Calculated properties

Formula & Symmetry & Case & Method & Remark & Ionization potential [eV] & lab value \\
\hline
InAl3PAs3 (11-20) surface & P3m1, No. 156 & 8.1 Å film & HSE06 hybrid DFT & - & 5.83 & - \\
CuB2C8N8 & C2/m & sheet, 1 layer & SOGGA & - & 8.65 & - \\
MgPSe3 & - & sheet & HSE06 hybrid DFT & - & 6.60 & - \\
SrGaAlSe4 (strontium gallium aluminum selenide) & P4/nbm, No. 125 & (101) surface, 12.0 Å film & r2SCAN+rVV10 & - & 6.00 & - \\
Cs2NaScH6 (cesium sodium scandium hydride) & Fm-3m, No. 225 & (110) surface, 12.5 Å film & WC & - & 4.77 & - \\
Mg3HfTi2N6 & C2/m & (010) surface, 13.8 Å film & r2SCAN meta-GGA & - & 4.53 & - \\
CuSO4 (copper sulfate) & P-42c, No. 112 & (101) surface, 7.9 Å film & HSEsol & doubtful: this k-mesh is coarse for a metal & 9.16 & - \\
Sn3GeSi2 (010) surface & Cm, No. 8 & 6.4 Å film, hydrogen-capped & HSE06 hybrid DFT & - & 4.97 & - \\
LiCaSb (lithium calcium antimonide) & Pnma, No. 62 & (001) surface, 12.3 Å film & DFT-LDA & - & 2.93 & - \\
MgCd2Te3 & Cmc21 & (110) surface, 4.5 Å film & HSE06 hybrid DFT & - & 6.25 & - \\
BaTiS4 (barium titanium sulfide) & C2/c, No. 15 & (001) surface, 11.1 Å film & HSE06 hybrid DFT & - & 5.77 & - \\
NbSe2I2 & C2/m, No. 12 & sheet, 1 layer & DFT-LDA & - & 5.38 & - \\
cubic indium phosphide (110) surface & F-43m, No. 216 & 6.2 Å film & HSE06 hybrid DFT & - & 5.62 & ionisation energy 5.69 eV (zincblende, (110) face, 300 K, photoemission) \\
Bi3AsSe3 (010) surface & P2_1/m, No. 11 & 10.5 Å film & r2SCAN meta-GGA & - & 4.88 & - \\
TiS2I2 & - & Cl substituting for S (site 1 of 2) in a sheet, 1 in 12 & HSE12 & doubtful: the run may have ended in a false, metastable or unconverged electronic or spin state & 6.85 & - \\
Mg2Cd2ZnS5 (magnesium cadmium zinc sulfide) & Imm2, No. 44 & (100) surface, 8.0 Å film & HSE06 hybrid DFT & - & 6.74 & - \\